First-principles data

Task: estimate the MACE-MPA-0 (machine-learned potential) result for Pb₂Zn₂S₃Te in Pm, #6 (lattice parameters set to Pb₂Cd₂S₃Te values) (remark: without LO-TO splitting).
Answer: top zone-centre optical mode 246 1/cm